DFT results

A Zn atom (bonded to 4 O; 2.24 Å from the defect) at an O vacancy holding one H (charge -1; as H on metal; the missing O was bonded to 1 In and 3 Zn; nearest metals Zn at 1.6 Å, Zn at 1.8 Å, In at 2.0 Å, Zn at 2.2 Å and Zn at 3.1 Å) in amorphous In-Ga-Zn oxide (In:Ga:Zn = 5:1:6) was studied in LAK on r2SCAN geometries (remark: such values missed their lab check; a learned potential made the glass; it may ionize in a larger cell; metals trap two of the electrons, and in HSE06 such forms are almost never as stable as charge +1), where its quadrupole coupling C_Q of ⁶⁷Zn equals -28.8 MHz.